Simulation summary

We ran r²SCAN+rVV10 on Cu2Ni3S4 (P-1, #2) and found that its enthalpy of formation is -0.39 eV/atom.
When Sr3GeO5 (P4/ncc, #130) (no spin) is calculated with r²SCAN, the enthalpy of formation is -2.79 eV/atom.
When FePdSbO5 (P-1, #2) is calculated with r²SCAN+U+rVV10, the enthalpy of formation is -1.37 eV/atom.
When ZnNi2ZrO5 (Cmcm) is calculated with r²SCAN+U, the enthalpy of formation is -1.94 eV/atom.
When Cr2Ru2O11 (P-1) is calculated with r²SCAN+U+rVV10, the enthalpy of formation is -1.25 eV/atom.
When Li9Be2As2O2Cl3 (I4/mmm, #139) is calculated with SCAN, the enthalpy of formation is -1.54 eV/atom.
We ran r²SCAN+rVV10 on AlMoO3(PO4) (P1, #1) and found that its enthalpy of formation is -2.54 eV/atom.
We ran r²SCAN on CaAlO2 (Pbam) and found that its enthalpy of formation is -2.88 eV/atom.
We ran r²SCAN+rVV10 on Zn2TeS (I4/mmm) and found that its enthalpy of formation is -0.48 eV/atom.
When Y2TiAl (P1, #1) is calculated with r²SCAN, the enthalpy of formation is -0.23 eV/atom.
When Rh2Pt3Zn3 (P2/m, #10) is calculated with r²SCAN, the enthalpy of formation is -0.42 eV/atom.
We ran r²SCAN+rVV10 on AuSbS3 (Pnma) and found that its enthalpy of formation is 0.00 eV/atom.